We ran r2SCAN ΔSCF on r2SCAN+rVV10 geometries on a C atom (bonded to O and 2 C, and to Ge of the surface) of intact adsorbed acetylacetone (enol) on clean p(2×2)-reconstructed Si<sub>0.5</sub>Ge<sub>0.5</sub>(100) surface with asymmetric dimers (0.82 nm⁻² coverage) (remark: one random arrangement of the alloy) and found that its C 1s core-level binding energy (CLBE, from the surface's pre-adsorption vacuum level, aligned to one measured peak) is 290.51 eV.
We ran HSE06 on V_O defect in amorphous In-Ga-Sn oxide, In/Ga/Sn = 4/1/1 (per-site values, averaged) (remark: a learned potential made the glass; probably too shallow; leaves out levels buried in the valence band, so may be too shallow; some of its traps are shallow in r2SCAN, and may ionise in a larger cell) and found that its occupied KS defect level relative to the CBM, charge state 0 is -0.91 eV.
We ran r2SCAN on an extra Pd atom in amorphous W36Si14N50 (relaxed from the largest voids, mean over sites) (remark: this method missed its lab check; a learned potential made the glass; single hops understate the barrier to diffusion) and found that its lowest hopping barrier (single jump) is 0.98 eV.
We ran PBEsol + harmonic transition-state theory on rescaled r2SCAN geometries and vibrations on interstitial H diffusion in tetragonal N<sub>2</sub>TaTi (No. 141) (without tunneling correction, along the fastest diffusion direction, parallel to the (001) plane, p(H<sub>2</sub>) = 1 bar, dilute-solution approximation, compound formation ignored) (remark: not checked against measurements; the real crystal is probably full of vacancies, unlike this ideal one) and found that its log10 permeability in atoms/(m·s) at 100 °C is -21.7, its log10 permeability in atoms/(m·s) at 400 °C is -3.7 and its log10 permeability in atoms/(m·s) at 800 °C is 4.7.
We ran r2SCAN on a freestanding 1.28 nm thick membrane with (001) surface orientation, made of orthorhombic RhSi (No. 62) (slab of 16 atomic layers cleaved to leave Si 0.93 Å above the underlying Rh plane on each face) (remark: not checked against measurements) and found that its energy per atom relative to the bulk crystal at 0 K is 0.302 eV per atom and its energy relative to bulk, normalised to the nominal surface area (T = 0 K) is 2.26 J/m2.
We ran PBEsol on r2SCAN geometries on an extra Rh atom in amorphous CaMgSi2O6 (charge 0, mean over cells) (remark: not checked against measurements; a learned potential made the glass; a lower path may be missing) and found that its E<sub>m</sub> (10 Å, from lowest-energy site) is 1.81 eV.
When an O atom (bonded to 3 Ga; 2.92 Å from the defect) at an O vacancy (charge 0; the missing O was bonded to 3 Ga; nearest metals Ga at 1.6 Å, Ga at 1.7 Å, Ga at 2.3 Å, Ga at 2.9 Å and Ga at 3.1 Å) in amorphous In-Ga oxide (In:Ga = 1:2) is calculated with LAK on r2SCAN geometries (remark: such values missed their lab check; a learned potential made the glass), the electric quadrupole coupling constant C_Q of the O-17 nucleus is 4.63 MHz.
When rearranged OH-terminated amorphous Ta<sub>2</sub>O<sub>5</sub> after adsorption of 3.1 HCl/nm² (surface unit cell of 1.27 nm²) is calculated with r2SCAN+rVV10 (remark: one patch of a glass that a learned potential made; the starting surface has a lower form), the mean net atomic charge (Bader) before modification, surface Ta that gains 1 added Cl neighbours is 3.00 e, the mean net atomic charge (Bader) after modification, surface Ta with 1 added Cl neighbours is 2.99 e, the mean d(Ta–O) of intact back bonds, pre-modification, surface Ta receiving 1 added Cl is 1.967 Å and the d<sub>bb</sub>(Ta–O), mean over intact back bonds, after modification, surface Ta bonded to 1 added Cl is 1.979 Å.
We ran optB88-vdW//rev-vdW-DF2 on BOC(CH<sub>3</sub>)(CHC(CH<sub>3</sub>)(O))* → acac* + B* on the Rh(100) surface (acac: acetylacetonate) (remark: not checked against measurements) and found that its reaction energy relative to isolated adsorbed species, without coadsorbate interactions is 0.25 eV.
We ran ωB97M-V/SMD//B3LYP-D4 on the cleavage of the Si–Br bond in the Si(SiH<sub>3</sub>)<sub>3</sub>–Br cluster model of halogen-etched silicon by HF<sub>2</sub>⁻ in aqueous solution (associative pathway, 4 additional explicit waters, etchant concentration 1 mol/L) (remark: this method missed its lab check; no saddle was found, so a constrained structure stands in for it) and found that its free energy of the second transition state (Si–Br bond breaking) relative to the isolated reactants at 25 °C is -18.8 kJ/mol.
When gaseous RuF6 (name: ruthenium hexafluoride) is calculated with G0W0@ωB97X-D3(BJ)//ωB97X-D3(BJ) (remark: not checked against measurements), the IE of occupied level 13, numbered from the top with degenerate levels merged is 20.4 eV, the IE of occupied level 14, numbered from the top with degenerate levels merged is 36.5 eV, the IE of occupied level 15, numbered from the top with degenerate levels merged is 37.3 eV and the IE of occupied level 16, numbered from the top with degenerate levels merged is 38.0 eV.
When Pt2Si (I4/mmm) (in tension along [001], other stresses relaxed) is calculated with r2SCAN, the ε<sub>trans</sub> along [100] at ε<sub>axial</sub> = +1% is -0.3 %, the ε<sub>trans</sub> along [100] at ε<sub>axial</sub> = +2.5% is -0.7 %, the ε<sub>trans</sub> along [100] at ε<sub>axial</sub> = +5% is -1.4 %, the ε<sub>trans</sub> along [100] at ε<sub>axial</sub> = +7.5% is -2.0 %, the ε<sub>trans</sub> along [100] at ε<sub>axial</sub> = +10% is -2.6 % and the ε<sub>trans</sub> along [100] at ε<sub>axial</sub> = +12.5% is -3.1 %.
When the gas-phase abstraction Ta(CH3)3Cl2 + SiCl3 → Ta(CH3)3Cl + SiCl4 is calculated with PW6B95-D3(BJ)//ωB97X-D3(BJ) (remark: the same calculation in ωB97M-V missed its lab check on transition metals' reaction enthalpies; strong spin-orbit coupling is left out), the enthalpy of reaction at 298 K is -25.1 kJ/mol.
When an O atom (bonded to 4 Zn; 2.90 Å from the defect) at an O vacancy holding one H (charge -1; as H on metal; the missing O was bonded to 1 Ga and 3 Zn; nearest metals Ga at 1.7 Å, Zn at 1.8 Å, Zn at 2.3 Å, Zn at 2.6 Å and Zn at 3.1 Å) in amorphous Ga-Zn oxide (Ga:Zn = 1:5) is calculated with r2SCAN (remark: not checked against measurements; a learned potential made the glass; it may ionize in a larger cell; metals trap two of the electrons, and in HSE06 such forms are almost never as stable as charge +1; without the cell's charged background, about 0.2 eV higher per unit of positive charge; with the core hole its sign may differ), the initial-state ΔBE(O 1s) vs. the O mean in the defect-free film is -0.09 eV and the change in the atom's initial-state O 1s binding energy on introducing the defect is -0.16 eV.
We ran DD-r2SCAN on a complex of a N-for-As substitution and an As vacancy in AsGa (total magnetic moment 0 μB for q = +3 and 1 μB for q = +2) (remark: one charge is never the lowest (negative U)) and found that its (2+/3+) triple donor level above the valence band is 0.22 eV and its (2+/3+) triple donor level below the conduction band is 1.12 eV.
When a complex of an As-for-Si substitution and a N-for-C substitution in 4H-CSi (charge-state-specific ground-state geometry) is calculated with HSE06 (remark: a charge isn't stable at this strain; not checked against measurements), the (+1/0) charge transition level above the VBM at -1.5% hydrostatic volume change is 1.829 eV and the CTL (+1/0) referenced to the valence band edge, -2% in-plane biaxial strain on (001) is 1.827 eV.
When the protonolysis reaction SiH<sub>2</sub>ClNH<sub>2</sub>(g) + NH<sub>3</sub>(g) → SiH<sub>2</sub>(NH<sub>2</sub>)<sub>2</sub>(g) + HCl(g) is calculated with transition-state theory with Eckart tunneling on ωB97M-V//ωB97X-D3(BJ) (remark: this method missed its lab check on rates), the log₁₀ reaction probability per collision (100 °C, high-pressure limit) is -9.9, the log₁₀ reaction probability per collision (200 °C, high-pressure limit) is -8.8, the log₁₀ reaction probability per collision (300 °C, high-pressure limit) is -8.0 and the log₁₀ reaction probability per collision (400 °C, high-pressure limit) is -7.5.
When Nb in solid solution in cubic CoSi<sub>2</sub> (No. 225) (element-rich limits at μ<sub>i</sub> = μ<sub>i</sub>(pure element) or where a vacancy formation energy reaches zero, other compounds neglected) is calculated with optB86b-vdW on r2SCAN geometries (remark: not checked against measurements), the Q<sub>int</sub> (equilibrium, Co-rich, from the most stable site) is 3.01 eV and the Q<sub>int</sub> (equilibrium, Si-rich, from the most stable site) is 2.58 eV.
We ran r2SCAN+rVV10 on the polar Pca2₁ phase of Hf<sub>0.5</sub>Zr<sub>0.5</sub>O<sub>2</sub> with 3.12 cat.% Ge and 3.12 cat.% Ti (cell and ions relaxed to zero stress, single Hf<sub>15</sub>Zr<sub>15</sub>GeTiO<sub>64</sub> SQS cell) and found that its mean bond length of germanium atoms is 1.918 Å.
When the aqueous [Rh(SO<sub>4</sub>)(H<sub>2</sub>O)<sub>5</sub>]⁺ ion (octahedral, singlet, ligand bound by 1 sulfuryl O; ligand, in any protonation state: sulfate) is calculated with B3LYP-D4/C-PCM with no outer waters, the rhodium–sulfuryl O bond length is 2.011 Å, the shortest Rh–O(water) distance is 2.039 Å and the longest Rh–O(aqua) distance is 2.077 Å.
We ran LAK on r2SCAN geometries on an O atom (bonded to 1 Ga and 2 Zn; 2.64 Å from the defect) at an O vacancy with one H 4.3 Å away (charge -1; as H on metal; the missing O was bonded to 2 In and 2 Zn; the metals nearest to the vacant site are In at 1.7 Å, Zn at 1.9 Å, Zn at 2.0 Å, Zn at 2.6 Å and Zn at 3.3 Å) in amorphous In-Ga-Zn oxide (In:Ga:Zn = 1:1:2) (remark: such values missed their lab check; a learned potential made the glass; it may ionize in a larger cell; metals trap two of the electrons, and in HSE06 such forms are almost never as stable as charge +1; includes a lasting rearrangement of the glass) and found that its electric quadrupole coupling constant C_Q of the O-17 nucleus is -4.24 MHz.
When O_i near the Al<sub>2</sub>O<sub>3</sub>/4H-SiC(0001) interface (0.4 Å into the amorphous Al2O3 from interface 2, the C face, (000-1), of 4H-SiC against Al2O3, bonded to 1 C + 2 Si at charge +2, bonded to 1 Al + 1 C at charge -2, Fermi level at the VBM of 4H-SiC, against O2 molecules) is calculated with HISS (remark: one site in one model; its depth differs with its charge; not checked against measurements), the formation energy, charge state +2 is -3.20 eV.
We ran r2SCAN on the recoil ejection of HfF5 from the surface of rearranged form of amorphous HfO2 with F, then modified (added HF: 1.7 per nm²) (whole-group outward normal kick of HfF<sub>5</sub> (shared ligands counted), surface bonds 1 Hf-O + 4 F-Hf, Hf depth 1.84 Å below the highest atom, 1.19 nm² cell at 0 K) (remark: a learned potential made the glass) and found that its pre-recoil average Bader net charge of the oxygen atoms bonded to it is -1.28 e.
We ran HSE06 ΔSCF on r2SCAN geometries on Cu on Ga's site in zinc-blende GaP (F-43m) (charge -2, atom: Ga with 4 P at 2.32 to 2.38 Å, 3.8 Å from the defect) (remark: such values missed their lab check, which had only other elements; one k-point can split like atoms by about 0.3 eV) and found that its Ga 2p binding energy shift with respect to the pristine bulk is -0.71 eV.